DFT results

With r2SCAN+rVV10, we obtain for 6-atom nickel nucleus on α-cristobalite SiO₂(101) bearing 4.9 single (non-geminal) silanols per nm² (lowest form found, unreacted with the surface) (remark: this method missed its lab check; may include a change of the surface itself; rests on an intact structure that is metastable against reacting with the surface) an island binding energy per atom with respect to well-separated adatoms (> 0 if bound) of 1.53 eV, an E_detach (one atom to an isolated adatom) of 2.10 eV, a formation energy per atom relative to the bulk metal of 2.14 eV, an average energy per atom needed to remove all atoms of the cluster from the surface to vacuum as free atoms of 2.71 eV, an energy required to break up into separate 4- and 2-atom clusters on the surface of 2.97 eV and an energy required to break up into separate 3- and 3-atom clusters on the surface of 3.36 eV.

Calculations on the reaction Si2H6* → 2 SiH3* on Mo(110) precovered with 4.5 N(CH3)2 per nm² (1.12 nm² cell) with RPBE//rev-vdW-DF2 (remark: the layer rearranges into a higher form than its reference, and a lower one may exist; only an estimate, as no saddle converged) yield a reverse activation barrier from the separately adsorbed products of 3.34 eV.

With collision theory for hard spheres 5 Å across, we obtain for the gas-phase oxidative addition Ru(chd)(CO)2 + SiH4 → RuH(SiH3)(chd)(CO)2 (chd: 1,3-cyclohexadiene) (remark: not checked against measurements; no saddle was found, and the real rate may be far lower; may be far slower at low pressure) a decadic logarithm of an upper limit on the reaction rate constant in cm³ per molecule per second at 100 °C in the high-pressure limit of -9.4, a decadic logarithm of an upper limit on the reaction rate constant in cm³ per molecule per second at 200 °C in the high-pressure limit of -9.3, a decadic logarithm of an upper limit on the reaction rate constant in cm³ per molecule per second at 300 °C in the high-pressure limit of -9.3 and a decadic logarithm of an upper limit on the reaction rate constant in cm³ per molecule per second at 400 °C in the high-pressure limit of -9.3.

With transition-state theory on HSE06-D3(BJ)//r2SCAN+rVV10 with a ωB97M-V cluster correction, we obtain for the etch step (*Si)(*SiH)2SiCl + HCl(g) → (*SiH)2SiCl2 + *SiH (HCl breaking the Si-Si back bond) on (110)-oriented silicon in which every top surface atom carries one H atom (1.25 nm² cell) (remark: r2SCAN+rVV10 missed its lab check on barriers) a log₁₀ of the barrier-crossing rate (s⁻¹ per free site) from the gas phase at 25 °C and 1 Torr of -34.1, a log₁₀ of the barrier-crossing rate (s⁻¹ per free site) from the gas phase at 250 °C and 1 Torr of -17.9, a log₁₀ of the barrier-crossing rate (s⁻¹ per free site) from the gas phase at 600 °C and 1 Torr of -9.2, a log10 k (k in s⁻¹, reaction from the adsorbed state, 25 °C) of -27.7 and a log10 k (k in s⁻¹, reaction from the adsorbed state, 250 °C) of -10.6.

With r²SCAN, we obtain for La_Ti substitutional defect in amorphous TiN (mean over sites) (remark: a learned potential made the glass) a Bader charge of La of 1.67 e, a Bader volume of La of 18.1 Å3, a m_La of 0.0 μB and a nearest-neighbor distance of La of 2.31 Å.

Calculations on CNH(ads) on the mixed Sc–Si termination of ScSi(010) (unit cell edges c < a < b) with r2SCAN+rVV10//rev-vdW-DF2 (remark: the same calculation in rev-vdW-DF2 missed its lab check) yield a formation energy relative to CH₄(g), NH₃(g) and H₂(g) of 1.66 eV.

With DD-PBE0, we obtain for N on O's site in amorphous In-Zn oxide (In:Zn = 1:1) (at an O site originally bonded to Zn at 1.95 Å, In at 2.07 Å, Zn at 2.08 Å, In at 2.14 Å) (remark: a learned potential made the glass; not checked against measurements, and a related check on crystals missed; a single hole may be bound too weakly; one site in one model) an effective U parameter (correlation energy) of 0.04 eV.

Calculations on cyclo[C(CH₂CH₃)(Si)CHCHCHCH] on Ru/Si-terminated CsCl-type RuSi(110) with rev-vdW-DF2 yield a net Bader charge of the adsorbate of 0.03 e, a work function shift on adsorption at 1 adsorbate per 0.97 nm² of -1.09 eV and a wavenumber of the stiffest harmonic adsorbate mode of 3095 cm⁻¹.